| compound | space group | theory | remark | energy relative to the P63/mmc order [meV/atom] |
|---|---|---|---|---|
| FeWP2 | P-6m2 | DFT-LDA | doubtful: it includes the strain energy of another functional's geometry | 54.12 |